Calculated properties

We ran r²SCAN+D3(BJ) on GaN (gallium mononitride) (#136) (remark: doubtful: it includes the strain energy of another functional's geometry) and found that its energy difference ΔE with respect to the wurtzite phase is 66.13 meV/atom.
We ran RPA@r²SCAN on B3 beryllium monosulfide and found that its energy difference ΔE with respect to the wurtzite phase is -5.94 meV/atom.